{"formula": "R-3m PdCoO2(01-12) on Pm-3m BaSnO3(100)", "xc": "r²SCAN+rVV10 with HSE06 band edges", "remark": "this method failed a lab check: a barrier's change between two metals on one substrate", "electron Schottky barrier [eV]": 0.194, "hole Schottky barrier [eV]": 2.39}
{"formula": "In(101)–single-layer WSe2 interface", "xc": "r²SCAN+rVV10 with HSE06 band edges", "remark": "this method failed a lab check: a barrier's change between two contacts, against spectra", "electron Schottky barrier [eV]": 0.485, "hole Schottky barrier [eV]": 1.26}